We ran transition-state theory on r²SCAN+rVV10 on Mo(C6H6)2 adsorbed on amorphous Al2O3 with 7.2 OH per nm² (1.11 nm² cell, gas at 10 Pa) (remark: not checked against measurements; a structure isn't fully relaxed; one patch of a glass that a learned potential made; the slab has a lower form) and found that its log10(equilibrium coverage) of the molecularly adsorbed species at 250 °C, as a fraction of sites and with reactions neglected is -4.6.

We ran transition-state theory on ωB97M-V//r²SCAN+rVV10 on Mo(CO)6 adsorbed on a full inhibitor layer of butanoic acid (bound by nPrCOOH + NH2* → C4H7O2* + NH3; 4.3 per nm²), less one molecule per cell, on amorphous Si3N4 with surface densities of 4.3 NH2 and 4.3 NH per nm² (1.16 nm² cell, gas at 10 Pa) (remark: not checked against measurements; one patch of a glass that a learned potential made; the slab has a lower form; with estimated vibrations) and found that its log10(equilibrium coverage) of the molecularly adsorbed species at 250 °C, as a fraction of sites and with reactions neglected is -6.7.

We ran transition-state theory on optB88-vdW//r²SCAN+rVV10 on bis(cyclopentadienyl)cobalt adsorbed on a full inhibitor layer of butanethiol (bound by BuSH → C4H9S* + ½ H2; 6.1 per nm²) on bare Cu(111) (1.48 nm² cell, gas at 10 Pa) (remark: not checked against measurements; with estimated vibrations) and found that its log10(equilibrium coverage) of the molecularly adsorbed species at 250 °C, as a fraction of sites and with reactions neglected is -8.5.

When dichlorobis(cyclopentadienyl)hafnium adsorbed on a full inhibitor layer of bis(dimethylamino)dimethylsilane (bound by SiMe2(NMe2)2 + H* → SiC4H12N* + C2H7N; 2.1 per nm²), less one molecule per cell, on a-SiO2 with a surface OH coverage of 4.1 per nm² (1.45 nm² cell, gas at 10 Pa) is calculated with transition-state theory on ωB97M-V//r²SCAN+rVV10 (remark: not checked against measurements; one patch of a glass that a learned potential made; the reference layer relaxed to a lower form; the slab has a lower form; with estimated vibrations), the log10(equilibrium coverage) of the molecularly adsorbed species at 250 °C, as a fraction of sites and with reactions neglected is -5.2.